PBEsol predicts that trigonal TaMo2N3 (tantalum molybdenum nitride) [No. 164] ((10-10) in-plane biaxial strain of -1.5%) has a density of states within about 0.4 eV of the Fermi level of 0.404 states/eV per atom, an energy relative to the unstrained cell of 10.10 meV/atom and a mean in-plane stress, positive in tension of -11.01 GPa.
r2SCAN predicts that Zr10AlPb6Sn [P-31m] (+0.75% uniaxial strain along [11-20]) has a density of states within about 0.4 eV of the Fermi level of 0.573 states/eV per atom, an energy relative to the unstrained cell of 0.650 meV/atom and a uniaxial stress, positive in tension of 1.223 GPa.